At the r2SCAN meta-GGA level, the neutral Rh vacancy (VRh) in AgRhF<sub>4</sub> (space group P2<sub>1</sub>/c) (24-atom simulation cell, with respect to the elemental phases) shows a formation enthalpy of 3.46 eV.
At the r2SCAN meta-GGA level, CaYAgTe3 (space group Cmcm) shows an average volume per atom of 29.9 Å3/atom.
At the MEAM (force field) level, Fe<sub>3</sub>Co<sub>5</sub> (space group P3m1) (remark: without LO-TO splitting) shows an ω<sub>max</sub>(Γ) of 293 cm-1.
At the SevenNet-l3i5 (machine-learned potential) level, neutral antisite Ta on the Fe sublattice (TaFe) in HfTaFe<sub>4</sub> (space group F-43m) (24-atom simulation cell, with respect to the elemental phases) shows a formation enthalpy of 0.63 eV.
At the PET-MAD-S 1.6 (machine-learned potential) level, Zn<sub>5</sub>SeTe<sub>4</sub> (space group Cm) shows a formation energy of -0.64 eV/atom.
According to DFT (PBEsol), LaPt<sub>2</sub>Au<sub>2</sub> (space group Immm) (remark: doubtful: the cell and its end members may not have kept one structure) has an enthalpy of mixing ΔH<sub>mix</sub> from the I4/mmm end members LaAu<sub>4</sub> and LaPt<sub>4</sub> of -23.20 meV atom⁻¹.
At the PET-OMat-S (machine-learned potential) level, Pt<sub>2</sub>In<sub>3</sub> (space group C2/m) shows an average volume per atom of 20.8 Å3/atom.
According to DFT (PBEsol), the RbK2NbO4 (1 0 0) surface (space group I-42m, no. 121) (8.9 Å thick film) has a CBM depth below vacuum of 2.63 eV.
According to HSEsol, the (110) surface plane of Y<sub>8</sub>FeGa<sub>2</sub> (space group C2/m) (9.5 Å slab) has a vacuum work function of 3.15 eV.
According to HSE06 hybrid DFT, the (11-20) surface plane of MnPtGe (space group P-6m2) (6.4 Å slab) has an electronic DOS in a window of about ±0.2 eV centered on the Fermi energy of 0.336 states/eV per atom, a spin polarization P close to the Fermi level of 14.96 % and a max. atomic spin moment m<sub>s</sub> of 4.346 Bohr magnetons.
At the DFT (PBEsol) level, ScPt<sub>4</sub>Al<sub>3</sub> (space group R-3m) shows an electronic DOS in a window of about ±0.2 eV centered on the Fermi energy of 0.327 states/eV per atom, a Voigt–Reuss–Hill shear modulus of 57.24 GPa, a VRH Young's modulus of 152.8 GPa, a stiffness matrix element C11 of 292.7 GPa, a stiffness matrix element C12 of 144.8 GPa and a stiffness matrix element C13 of 126.8 GPa.
At the HSE06 hybrid DFT level, the (100) surface plane of Co<sub>2</sub>PtNi<sub>8</sub> (space group C2/m) (18.4 Å slab) (remark: doubtful: it includes the strain energy of another functional's geometry) shows a surface energy γ of 1.39 J/m^2.